[HSE06] La3NTeSe in #11, (0 1 0)-oriented surface, d_slab = 6.3 Å: work function φ = 2.64 eV
[r²SCAN] PdAl2, (110) film, about 15 Å thick, with Ga for the outermost Al: work function φ = 4.55 eV